Computed values

We ran r²SCAN+rVV10 on an I atom (in I3Ti; bonded to Ti, and to 2 Ru of the surface; one of 2 alike) of reacted TiI4 (split into I3Ti (on Al and Ru) and I (on Al and Ru)) on bare (110) face of RuAl (adsorbed at an areal density of 1.00/nm²) (remark: other products may be lower) and found that its length of the I–Ti bond is 2.91 Å, its shortest I–Ru_surf bond distance is 2.81 Å, its I-Ru bond length to surface (max) is 2.92 Å and its height h above the top non-H atom of the adsorbate-free slab is 2.6 Å.